[PBEsol] SnZn₂Ag₂ in P4/mbm, #127, (100) surface, 11.8 Å film (remark: doubtful): N(E) within ~0.2 eV of EF = 0.298 states/eV per atom
[r2SCAN] BaInGaO4 in Imma (remark: doubtful: the cell and its end members may not have kept one structure): mixing enthalpy with respect to Fd3̄m BaIn₂O₄ and Fd3̄m BaGa₂O₄ = -0.363 meV atom⁻¹
[r2SCAN] Pu₂AsP in P4/mmm, #123: V/N = 24.6 Å³/atom
[r2SCAN+rVV10] PtCaGe in Imm2, #44, (100) surface, 8.6 Å film (remark: doubtful: it includes the strain energy of another functional's geometry): γ_surf = 1.31 J/m²
[r2SCAN] Ba2CuZn in Amm2, (110) surface, 9.8 Å film: WF = 2.38 eV
[HSE06] WTa₂Zr₂C₅ in C2/m, #12 (remark: doubtful: it includes the strain energy of another functional's geometry): formation enthalpy = -0.68 eV/atom
[MACE-MPA-0 (machine-learned potential)] Sn₂AuPdLa in P4/nmm, #129, neutral tin antisite on the palladium site, 30-atom cell, from the pure elements: defect formation enthalpy ΔHf = 1.94 eV
[LDA] Co₅Fe₄ in I4/mmm, #139, (110) surface, 11.9 Å film (remark: doubtful: it includes the strain energy of another functional's geometry): γ_surf = 2.92 J/m²
[r2SCAN] Ir₂LaGe₂ in P4/nmm, #129: a = 4.288 angstrom, c-axis lattice parameter = 10.18 angstrom, D_calc = 11.86 g/cm3, average nearest-neighbor distance ⟨dNN⟩ = 2.650 angstrom, average nearest-neighbor distance around Ge (CN = 4) = 2.505 angstrom; vs experiment: a = 4.273, c = 10.134 Å (CaBe2Ge2 type)
[PBEsol] RuNb₄ in C2/m, #12, (001) surface, 8.5 Å film: N(E) within ~0.2 eV of EF = 0.962 states/eV per atom
[vdW-DF-cx] AlCuAgSc in F4̄3m, #216, neutral silver antisite on the aluminum site, 32-atom cell, from the pure elements (remark: doubtful: it includes the strain energy of another functional's geometry): defect formation enthalpy ΔHf = 0.83 eV
[r2SCAN] CuIn3P2S2 in P-4m2, Bi substituting for S, 1 in 8 (remark: doubtful): total magnetization of the cell = 0.333 Bohr magnetons, maximum spin magnetic moment on a single atom = 0.068 Bohr magnetons
[r2SCAN-L] AgNi₂Zr₂ in P4/mbm, #127, copper incorporated on the nickel sublattice, 1 in 12 (remark: doubtful: it includes the strain energy of another functional's geometry): substitution energy = 0.54 eV
[WC] Cu₈Au₂Si, (100)-oriented film, about 13 Å thick (on the ordered crystal's own axes), with Ag for the outermost Au: calculated VBM–CBM gap = 0.00 eV
[r2SCAN+SOC] Al₅Zn₂Sr in Immm, #71, (010) surface, 18.3 Å film: calculated VBM–CBM gap = 0.00 eV
[PBEsol] Mn3AlTe6 in P1, Sb substituting for Te (next to 5 Mn), 1 in 18: a = 3.938 angstrom, b = 6.853 angstrom, c-axis lattice parameter = 9.614 angstrom, average bond length at the dopant site (5 nearest neighbors) = 2.711 angstrom, atomic volume change ΔΩ/Ω0 = -0.260 %
[r2SCAN] TiSi in Cmcm, #63, (010) surface, 18.6 Å film: calculated VBM–CBM gap = 0.00 eV; vs experiment: bulk TiSi (Pnma): band gap 0 eV (metallic, no gap)
[r2SCANh] Al₃InAs₂Sb₂ in Cm, #8: calculated VBM–CBM gap = 1.39 eV
[PBEsol] AlWO₄ in I4₁/a, #88: calculated VBM–CBM gap = 0.00 eV
[HSE03+SOC] AlNb₂C MAX phase in P6₃/mmc, #194, cadmium incorporated on the aluminum sublattice, 1 in 8: N(E) within ~0.4 eV of EF = 0.333 states/eV per atom
[HSE06] V₃Ta₄ in P6/mmm, #191, neutral tantalum monovacancy (14-fold site), 28-atom cell, V-rich (remark: doubtful: it includes the strain energy of another functional's geometry): defect formation enthalpy ΔHf = 3.63 eV
[HSE06] Ga₅As₃Se₃ in Pmm2, #25, tin incorporated on the gallium sublattice (next to 3 As and 1 Se), 1 in 30 (remark: doubtful): substitution energy = 1.93 eV
[HISS] Ir₂YP₂, (100)-oriented film, about 8 Å thick (on the ordered crystal's own axes), with Co for the outermost Ir: calculated VBM–CBM gap = 0.00 eV
[PBEsol] MoW₃Nb in Fmm2, #42 (remark: without LO-TO splitting): ω_max(Γ) = 246 cm-1
[PBEsol] Sn₈PtNi₇ in P3̄m1, #164: V/N = 17.2 Å³/atom
[SCAN+rVV10] SnFe₃C in Pm3̄m, #221, indium incorporated on the tin sublattice, 1 in 8 (remark: doubtful: the cells may be in different spin or electronic states, so their differences needn't come from the stated change): N(E) within ~0.4 eV of EF = 0.577 states/eV per atom
[LAK] HfIn₂MgO₆ in R3, #146, neutral magnesium antisite on the indium site (site 1 of 2), 40-atom cell: total magnetization of the cell = 1 Bohr magnetons, maximum spin magnetic moment on a single atom = 0.110 Bohr magnetons
[sX-LDA] 1T-TiS₂, cerium incorporated on the titanium sublattice, 1 in 9: calculated maximum gap around the Fermi energy = 0.787 eV, calculated occupied-unoccupied gap = 0.787 eV; vs experiment: undoped TiS2 (1T, P-3m1): band gap 0.17 eV
[r2SCAN+D3(BJ)] SbS in P3̄m1, #164, tellurium incorporated on the antimony sublattice (site 2 of 3), 1 in 18: calculated occupied-unoccupied gap = 0.000 eV
[r2SCAN] CoTiGe₂ in P4/nmm, #129, neutral germanium monovacancy (4-fold site), 32-atom cell: average outward relaxation of the first-neighbor shell around the defect = -0.142 angstrom, largest host-atom relaxation distance = 0.147 angstrom
[HSE06] Al₂MgSe₄ in P4̄2m, #111, neutral magnesium monovacancy, 28-atom cell: calculated occupied-unoccupied gap = 1.398 eV, total magnetization of the cell = 2 Bohr magnetons, maximum spin magnetic moment on a single atom = 0.299 Bohr magnetons
[HSE06] Al₄Ni₃Co₃Ta₂ in I4/mmm, #139: formation enthalpy = -0.36 eV/atom